First-principles data

* Bi5SbTe6 (P3m1), +1.5% biaxial strain in the (0001) plane, other dimensions held: PBE+D3(BJ) theoretical E<sub>gap</sub> 0.00 eV